Calculated properties

Crystal & Functional & Remark & Harmonic (Allen-Feldman) thermal conductivity at 100 K [W/mK] & Harmonic (Allen-Feldman) thermal conductivity at 150 K [W/mK] & Harmonic (Allen-Feldman) thermal conductivity at 200 K [W/mK] & Harmonic (Allen-Feldman) thermal conductivity at 250 K [W/mK] & Harmonic (Allen-Feldman) thermal conductivity at 400 K [W/mK] & Harmonic (Allen-Feldman) thermal conductivity at 500 K [W/mK] \\
\hline
Ge$_{0.45}$Te$_{0.5}$Se$_{0.05}$ glass & r2SCAN+rVV10 & a learned potential made the glass; this method failed its lab check; its conductivities tend to be low & 0.161 & 0.169 & 0.172 & 0.173 & 0.175 & 0.175 \\